First-principles data

Q: What does DD-PBE0 on HSE06 geometries give for N at the O position paired with Zr at the Al position in α-alumina (-1 charge state, S = 1/2, symmetry close to C1)?
A: The total aluminum spin population is 0.04 electrons, the total nitrogen spin population is 0.00 electrons, the total oxygen spin population is 0.27 electrons and the total zirconium spin population is 0.70 electrons.

Task: estimate the PBEsol ΔSCF on r2SCAN geometries result for an N atom (bonded to 1 B at 1.44 Å and 5 Ti at 2.12 to 2.43 Å; bonded to the added B; in the electrode's outer plane) at interstitial B (1.2 Å outside the electrode's outer plane) in a stack of monoclinic ZrO2(010) slab contacted on both sides by TiN(001), with a surplus of 5.5 O atoms nm⁻² (remark: atoms' shifts narrowly missed their lab check; one small model of the interface; includes a wider rearrangement of the stack).
Answer: N 1s core-electron binding energy (CEBE) from the Fermi level, with one-line calibration to experiment 397.24 eV, N 1s core-level shift relative to the mean binding energy inside the defect-free electrode -0.16 eV, nitrogen 1s chemical shift excluding final-state screening, referred to the average photoemission line inside the electrode when the defect is not present -0.54 eV and screening contribution to the N 1s binding-energy shift, referenced to the average inside the electrode of the defect-free stack 0.38 eV

Q: What does PBEsol on HSE06 geometries give for Cr at the Zr position in monoclinic zirconia (charge -1, spin 3/2, about C1 symmetry, nucleus: Zr with 7 O at 2.05 to 2.27 Å, 3.12 Å from the atom with the most spin)?
A: The site spin magnetisation (Voronoi-cell integration) is 0.004 electrons.

Q: What does ωB97M-V/SMD//B3LYP-D4 give for Si-C bond cleavage of the SiF3-CF3 cluster by the HF2⁻ anion in aqueous solution (pristine or plasma-exposed low-k film model) (1 M etchant, 3 more waters treated explicitly, associative channel) (remark: this method missed its lab check)?
A: The free-energy difference at 25 °C (first intermediate, an adduct, minus separated reactants) is -74.2 kJ mol⁻¹, the G_rel of TS2 (Si–F forming, 2 × H transfer, 25 °C, zero at isolated reactants) is -66.3 kJ mol⁻¹, the Gibbs free energy of the second intermediate (adduct) relative to the separated reactants at 25 °C is -102.4 kJ mol⁻¹, the Gibbs energy of the third transition state relative to the separated reactants (Si-C breaks and 2 H transfers, 25 °C) is 4.1 kJ/mol and the ΔG of the product complex vs. separated reactants (25 °C) is -208.2 kJ mol⁻¹.

Q: What does LAK on r2SCAN geometries give for an O atom (of a hydroxyl; neighbours Zn at 2.05 Å (which has 5 O), In at 2.17 Å (6 O), Zn at 2.38 Å (5 O); H at 0.966 Å; 0.97 Å from the defect) at interstitial H (charge -1; as a hydroxyl; nearest metals Zn at 2.5 Å, In at 2.8 Å, Zn at 2.9 Å, Zn at 3.1 Å and In at 3.1 Å) in indium zinc oxide (amorphous, 1 In per 2 Zn) (remark: such values missed their lab check; a learned potential made the glass; it may ionize in a larger cell; metals trap two of the electrons, and in HSE06 such forms are almost never as stable as charge +1)?
A: The ¹⁷O quadrupolar coupling constant C_Q is -7.43 MHz and the η (EFG) is 0.20.

Task: estimate the optB88-vdW//rev-vdW-DF2 result for H2 adsorbed on Ru(10-15) precovered with 1.8 chd per nm² (1.69 nm² cell, chd: 1,3-cyclohexadiene) (remark: the same calculation in rev-vdW-DF2 missed its lab check on clean surfaces; an adsorbed state may be short-lived; it may split as it lands).
Answer: adsorption energy, with more negative values meaning stronger binding -0.48 eV

Q: What does harmonic transition-state theory on optB88-vdW//rev-vdW-DF2 give for HCN(a) → CH(a) + N(a) on Si-terminated NbSi2(10-12) predosed to a coverage of 3.9 Cl atoms/nm² (simulation cell of 1.53 nm² in the surface plane) (remark: the same calculation in rev-vdW-DF2 missed its lab check on clean surfaces' barriers; the barrier may be far too high, as the path may not begin at the reactant's lowest pose)?
A: The log10 of the rate constant of the forward reaction in s⁻¹ at 200 °C is 1.3, the log10 of the rate constant of the forward reaction in s⁻¹ at 300 °C is 3.4, the log10 of the rate constant of the forward reaction in s⁻¹ at 400 °C is 4.9 and the 300 °C reverse rate constant per site at unit coverages, log10(k/s⁻¹) is -6.3.

Q: What does r2SCAN+rVV10 with HSE06 band edges give for Ba at the As position in monoclinic arsenic telluride (Wyckoff position 4i, 3-fold coordinated by Te at 2.67 Å on average, Δμi = 0 for all elements (elemental references)) (remark: a lower state may be missing; not checked against measurements)?
A: The ΔHf (EF = E_VBM + Eg/2) is -3.13 eV and the energetically most favorable charge state, Fermi level halfway between VBM and CBM is -1 e.

Q: What does ωB97M-V//ωB97X-D3(BJ) give for the entrance-channel complex of the gas-phase Al(NH2)2F + NH3 → Al(NH2)3 + HF protolysis (singlet state) (remark: not checked against measurements)?
A: The ΔH_298 with respect to the isolated reactants is -100.8 kJ mol⁻¹.

Task: estimate the r2SCAN result for Mg at the Hf position paired with Ti at the Hf position in monoclinic hafnium oxide (P21/c, #14) (M_tot = 1 μ_B at q = -1, M_tot = 0 μ_B at q = -2) (remark: one charge is never the lowest (negative U); from an extrapolated curve; such values missed their lab check).
Answer: relaxation energy in charge state -1, from the equilibrium geometry of charge state -2 0.83 eV and Huang–Rhys factor S for relaxation in charge state -1 from the geometry of charge state -2 28

Q: What does rev-vdW-DF2 give for Cl_ad on free-standing ML BiOCl (remark: such values missed their lab check)?
A: The E(0/-) - E_VBM is 0.97 eV, the E_CBM - E(0/-) is 1.78 eV and the defect level ε(0/-1) with respect to the vacuum level is -6.69 eV.

Task: estimate the r2SCAN+rVV10//rev-vdW-DF2 result for the surface reaction SiBr2CH3* → SiBrCH3* + Br* over ZrSi2(021), Si-terminated, axes c < a < b (remark: not checked against measurements).
Answer: energy change of the surface reaction, each species adsorbed on its own -0.76 eV

Task: estimate the PBEsol on HSE06 geometries result for Mg on C's site next to O on C's site in C (Fd-3m) (charge +2, spin 1, about C3v symmetry, nucleus: Mg with 1 O at 1.77 Å and 11 C at 1.87 to 2.57 Å, part of the defect, 1.87 Å from the atom with the most spin) (remark: the isotropic part lacks core polarization).
Answer: isotropic HFCC of magnesium-25 5.87 MHz and axial component b of the ²⁵Mg hyperfine tensor (A∥ = A_iso + 2b) 3.04 MHz

Task: estimate the binary-encounter-Bethe (BEB) theory on G0W0 levels//ωB97X-D3(BJ) result for gaseous SeMe(CF3) (name: methyl(trifluoromethyl)selenium) (remark: not checked against measurements).
Answer: electron-impact ionization rate constant (Maxwellian EEDF, Te = 2 eV) 2.6e-16 m³/s, electron-impact ionization rate constant (Maxwellian EEDF, Te = 3 eV) 2e-15 m³/s, electron-impact ionization rate constant (Maxwellian EEDF, Te = 5 eV) 1.3e-14 m³/s and electron-impact ionization rate constant (Maxwellian EEDF, Te = 10 eV) 7e-14 m³/s

Task: estimate the PBE0-D3(BJ)/SMD//B3LYP-D4 result for the aqueous cleavage of the Si-N bond of Si(OH)3-NHSiH3 (a cluster model of silicon nitride) by OH⁻ (4 further explicit waters, etchant at 1 mol/L, associative path) (remark: this method missed its lab check; ωB97M-V's Si-N barriers are far below those from measured etch rates).
Answer: Gibbs free energy barrier at 25 °C (largest rise from the reactants or any preceding minimum) 64.4 kJ mol⁻¹ and log10(k_Eyring/s⁻¹) per bond at 25 °C with 1 mol/L etchant 1.5

Q: What does r2SCAN with half a core hole give for an O atom (of a hydroxyl; neighbours Ga at 1.98 Å (which has 4 O), In at 2.24 Å (5 O), In at 2.31 Å (6 O); H at 1.031 Å; 1.03 Å from the defect) at interstitial H (charge +1; as a hydroxyl; nearest metals In at 2.6 Å, In at 2.7 Å, Ga at 2.7 Å, In at 2.8 Å and In at 3.0 Å) in a-InGaZnO (In:Ga:Zn = 2:1:2) (spectrum broadened by 1 eV, photon energies calibrated using the experimental ZnO peak) (remark: not checked against measurements; a learned potential made the glass)?
A: The peak absorption cross section at the oxygen K edge (1st peak out of 4) is 0.95 Mb, the oxygen K-edge photoabsorption cross section at peak 2 of 4 is 0.57 Mb, the O K-edge XANES peak cross-section (peak 3 of 4) is 1.08 Mb and the photoabsorption cross-section σ at O K-edge peak 4 of 4 is 1.23 Mb.